anatase TiO₂(001) hydroxylated to 4.7 terminal OH groups/nm², surface O atom (bonded to H and Ti, and to Ti of the adsorbate; donating an H bond to O; 0.2 Å below the adsorbate-free surface's top heavy atom) beside the adsorbed product of the step O-H* + TiF4 → O-TiF3* + HF, coverage 0.78 per nm² by r2SCAN ΔSCF on r2SCAN+rVV10 geometries (remark: its lab check passed, but had no case like this; the real surface's full reconstruction is left out; the product may have lower forms) => core-level O 1s binding energy (from the vacuum level of the adsorbate-free surface, calibrated to one measured line) 536.88 eV, core-level O 1s binding-energy shift (relative to the substrate's own line) 1.23 eV, initial-state part of the O 1s shift (relative to the substrate's own line) 0.07 eV, final-state (screening) part of the O 1s shift (relative to the substrate's own line) 1.16 eV